DFT results

crystal & space group & functional & remark & energy of mixing from Ge2BiSbTe5 and Ge2BiSbSe5 in the Cm structure [meV/atom] \\
\hline
Ge₂BiSbTe₂Se₃ & Cm, monoclinic & SevenNet-0 (machine-learned potential) & doubtful: the cell and its end members may not have kept one structure & -7.779 \\
Ge2BiSbTeSe4 & Cm & SevenNet-0 (machine-learned potential) & doubtful: the cell and its end members may not have kept one structure & -9.471 \\